Computed values

r2SCAN+rVV10 run on non-crystalline Si₀.₈₁Zr₀.₁₉O₀.₅₅N₀.₉₇ (remark: a learned potential made the glass) finished: dens. = 3.380 g cm⁻³, Young's modulus of elasticity = 167.821 GPa, average cation coordination number = 4.299, average distance between bonded atoms = 1.823 Å, energy of formation = -1.799 eV atom⁻¹
DFT (r2SCAN) run on a-Fe₇₃B₁₃P₁₄ (at.%) (remark: a learned potential made the glass) finished: dens. = 7.036 g cm⁻³, mean coordination = 11.905, average distance between bonded atoms = 2.490 Å, energy of formation = -0.087 eV atom⁻¹
r2SCAN+rVV10 run on amorphous Hf78Mg22 oxide (remark: a learned potential made the glass) finished: dens. = 8.588 g cm⁻³, Young's modulus of elasticity = 156.070 GPa, average cation coordination number = 6.139, average distance between bonded atoms = 2.095 Å, energy of formation = -3.609 eV atom⁻¹
DFT (r2SCAN) run on a-Fe₇₉Si₉B₁₂ (at.%) (remark: a learned potential made the glass) finished: mass density ρ_m = 7.15 g cm⁻³
DFT (r2SCAN) run on a-Fe₅₆Co₂₄B₂₀ (at.%) (remark: a learned potential made the glass) finished: mass density ρ_m = 7.63 g cm⁻³
DFT (r2SCAN) run on a-Zr₅₇Pt₁₃Ni₁₂P₁₈ (at.%) (remark: a learned potential made the glass) finished: dens. = 7.994 g cm⁻³, mean coordination = 11.62, average distance between bonded atoms = 2.974 Å, energy of formation = -0.839 eV atom⁻¹
r2SCAN+rVV10 run on non-crystalline La₀.₅₅Al₀.₄₅O₀.₉₆N₀.₃₆ (remark: a learned potential made the glass) finished: dens. = 5.146 g cm⁻³, Young's modulus of elasticity = 93.076 GPa, average cation coordination number = 5.268, average distance between bonded atoms = 2.263 Å, energy of formation = -2.905 eV atom⁻¹
r2SCAN+rVV10 run on non-crystalline (SiO₂)₀.₈₂₄(Na₂O)₀.₁₇₆ (remark: a learned potential made the glass) finished: mass density ρ_m = 2.32 g cm⁻³
r2SCAN+rVV10 run on amorphous Si87Ge13 oxide (remark: a learned potential made the glass; the cells have voids) finished: mass density ρ_m = 2.44 g cm⁻³
r2SCAN+rVV10 run on non-crystalline Ge₃₈Sb₂₂Te₄₀ (at.%) (remark: a learned potential made the glass) finished: dens. = 5.632 g cm⁻³, Young's modulus of elasticity = 31.193 GPa, mean coordination = 3.053, average distance between bonded atoms = 2.711 Å, energy of formation = 0.073 eV atom⁻¹
r2SCAN+rVV10 run on non-crystalline Ge₂₁Te₇₉ (at.%) (remark: a learned potential made the glass) finished: dens. = 5.487 g cm⁻³, Young's modulus of elasticity = 20.023 GPa, mean coordination = 2.560, average distance between bonded atoms = 2.719 Å, energy of formation = 0.083 eV atom⁻¹
r2SCAN+rVV10 run on amorphous Ge39Sb22Te39 (remark: a learned potential made the glass) finished: dens. = 5.652 g cm⁻³, Young's modulus of elasticity = 30.398 GPa, mean coordination = 3.083, average distance between bonded atoms = 2.715 Å, energy of formation = 0.085 eV atom⁻¹
DFT (r2SCAN) run on a-Co₈₈B₁₂ (at.%) (remark: a learned potential made the glass) finished: dens. = 8.590 g cm⁻³, mean coordination = 12.375, average distance between bonded atoms = 2.447 Å, energy of formation = 0.079 eV atom⁻¹
r2SCAN+rVV10 run on non-crystalline (TiO₂)₀.₃₇₃(GeO₂)₀.₃₂₁(HfO₂)₀.₂₆₉(La₂O₃)₀.₀₃₆ (remark: a learned potential made the glass) finished: dens. = 5.608 g cm⁻³, Young's modulus of elasticity = 101.268 GPa, average cation coordination number = 5.473, average distance between bonded atoms = 2.001 Å, energy of formation = -2.960 eV atom⁻¹
r2SCAN+rVV10 run on amorphous In88Ga6Si6 oxide (remark: a learned potential made the glass) finished: mass density ρ_m = 6.54 g cm⁻³
r2SCAN+rVV10 run on non-crystalline ZnO–SnO₂ (65 mol% ZnO, 35 mol% SnO₂) (remark: a learned potential made the glass) finished: dens. = 6.083 g cm⁻³, Young's modulus of elasticity = 107.299 GPa, average cation coordination number = 4.848, average distance between bonded atoms = 2.022 Å, energy of formation = -1.648 eV atom⁻¹